Calculated properties

When orthorhombic Al1 Cu1 (No. 67) (with the lattice vectors of AgAl) is calculated with BEEF-vdW (remark: doubtful), the electronic density of states near the Fermi level (within about 0.2 eV) is 0.367 states/eV per atom.

We ran N12 on cubic Nb1 O1 (No. 221) (+0.5% [111] uniaxial strain) and found that its electronic density of states near the Fermi level (within about 0.2 eV) is 0.378 states/eV per atom, its strain energy per atom is 0.303 meV atom⁻¹ and its uniaxial normal stress (compression negative) is 1.553 GPa.

When orthorhombic Cd1 Cu2 Ru2 Zn3 (No. 69) (+2% (001) biaxial strain) is calculated with HSE06 hybrid DFT, the electronic density of states near the Fermi level (within about 0.2 eV) is 0.272 states/eV per atom, the strain energy per atom is 8.502 meV atom⁻¹ and the average in-plane stress (tensile positive) is 4.593 GPa.

We ran PBEsol+SOC on monoclinic Fe1 Ni2 Te4 (No. 12) (+1% (001) biaxial strain) and found that its electronic density of states near the Fermi level (within about 0.2 eV) is 0.842 states/eV per atom.

We ran N12 on orthorhombic Ge1 Si2 Ti2 V1 (No. 65) and found that its electronic density of states near the Fermi level (within about 0.2 eV) is 0.648 states/eV per atom.

When tetragonal Ba1 Ge2 Pd1 Si1 (No. 107) (+1% (100) biaxial strain) is calculated with DFT (PBEsol), the electronic density of states near the Fermi level (within about 0.2 eV) is 0.380 states/eV per atom, the strain energy per atom is 1.783 meV atom⁻¹ and the average in-plane stress (tensile positive) is 1.324 GPa.

We ran optB86b-vdW on tetragonal Au3 W2 Zn1 (No. 123) and found that its electronic density of states near the Fermi level (within about 0.2 eV) is 0.598 states/eV per atom.

When rhombohedral Ga1 In1 Se2 (No. 160) (with the lattice vectors of InAlSe2) is calculated with DFT-LDA, the electronic density of states near the Fermi level (within about 0.2 eV) is 0.242 states/eV per atom and the avg. Fermi velocity v_F is 6.238 10⁵ m/s.

We ran DFT-LDA on tetragonal As5 Ti4 (No. 87) and found that its electronic density of states near the Fermi level (within about 0.2 eV) is 0.448 states/eV per atom.

We ran DFT-LDA on tetragonal Cu1 Y4 Zn1 (No. 123) and found that its electronic density of states near the Fermi level (within about 0.2 eV) is 1.304 states/eV per atom.

When CdSc3C (Pm-3m) is calculated with DFT-LDA, the electronic density of states near the Fermi level (within about 0.2 eV) is 1.421 states/eV per atom.

We ran WC on Ti4GePN2 (P-6m2) and found that its electronic density of states near the Fermi level (within about 0.2 eV) is 0.425 states/eV per atom.

When ScSn (Cmcm) is calculated with DFT (PBEsol), the electronic density of states near the Fermi level (within about 0.2 eV) is 0.590 states/eV per atom and the avg. Fermi velocity v_F is 4.262 10⁵ m/s.

When tetragonal Ag1 Al3 Ni2 (No. 123) is calculated with HSE12, the electronic density of states near the Fermi level (within about 0.2 eV) is 0.216 states/eV per atom.

When tetragonal Mo1 Pd4 (No. 87) (ε_biax = +3% in the (001) plane, all other strains zero) is calculated with DFT (PBEsol), the electronic density of states near the Fermi level (within about 0.2 eV) is 0.852 states/eV per atom, the strain energy per atom is 36.79 meV atom⁻¹ and the average in-plane stress (tensile positive) is 12.40 GPa.

When tetragonal Hf2 In1 Zr1 (No. 123) is calculated with HSE06 hybrid DFT, the electronic density of states near the Fermi level (within about 0.2 eV) is 0.629 states/eV per atom and the avg. Fermi velocity v_F is 3.629 10⁵ m/s.